Computed values

* Al₂PSb (R3m), neutral Al-on-Sb antisite defect (Al_Sb), 28-atom cell: LAK (remark: doubtful) cell spin magnetic moment 0.220 μ_B, maximum site-projected spin moment 0.020 μ_B
* Sr₂LaRuO₆ (R3̄), neutral La-on-Sr antisite defect (La_Sr), 30-atom cell: PBE (remark: not the ground state) cell spin magnetic moment 8 μ_B, maximum site-projected spin moment 1.781 μ_B
* Hf₂SnSiO₈ (I4̄m2), substitutional vanadium impurity at the Hf site (4-fold site), 1 in 4: mBJ cell spin magnetic moment 1 μ_B, maximum site-projected spin moment 1.080 μ_B
* SrTiO₃ (P4/mmm), substitutional N impurity at the O site (N_O) (site 2 of 2), under +1% of biaxial strain in the (001) plane, 1 in 18: PBEsol cell spin magnetic moment 1 μ_B, maximum site-projected spin moment 0.423 μ_B